[PBE0-D3(BJ)//ωB97X-D3(BJ)] the gas-phase dissociative electron attachment e⁻ + Ir(CO)2(NO) → Ir(CO)(NO)⁻ + CO (remark: not checked against measurements): thermochemical threshold energy at 0 K = 0.19 eV
[B2GP-PLYP-D3(BJ)//ωB97X-D3(BJ)] gas-phase dissociative electron attachment e⁻ + GeMeBr → GeMe + Br⁻ (remark: not checked against measurements): thermochemical threshold energy at 0 K = 0.34 eV
[B2GP-PLYP-D3(BJ)//ωB97X-D3(BJ)] gas-phase electron-impact dissociative ionization Co(NH₂) + e⁻ → Co⁺ + NH₂ + 2e⁻ (remark: not checked against measurements): thermochemical threshold energy at 0 K = 9.72 eV
[PBE0-D3(BJ)//ωB97X-D3(BJ)] gas-phase dissociative electron attachment e⁻ + La(iPrCp)2 → La(iPrCp) + iPrCp⁻ (remark: not checked against measurements; a ground state's spin is unsure): thermochemical threshold energy at 0 K = 2.52 eV